Crystal & Space group & Case & Theory & Standard deviation of the nitrogen adsorption energy over the BEEF-vdW ensemble [eV] & Standard deviation of the oxygen adsorption energy over the BEEF-vdW ensemble [eV] & Bayesian error estimate (BEEF-vdW) for the difference in nitrogen and oxygen adsorption energies [eV] \\
\hline
Fe$_{3}$Ru & Fm$\bar{3}$m & (110) slab, slab: large & the study of adsorption in BEEF-vdW (on RPBE's structures) & 0.26 & 0.21 & 0.22 \\
Fe$_{2}$CoIr & Fm$\bar{3}$m & (110) slab, slab: large & the study of adsorption in BEEF-vdW (on RPBE's structures) & 0.31 & 0.24 & 0.22 \\
gupeiite (triiron silicide) & - & (110) slab, slab: large & the study of adsorption in BEEF-vdW (on RPBE's structures) & 0.33 & 0.21 & 0.26 \\
A15 Mo3Os & Pm-3n & (100) surface, slab: large & the study of adsorption in BEEF-vdW (on RPBE's structures) & 0.32 & 0.18 & 0.37 \\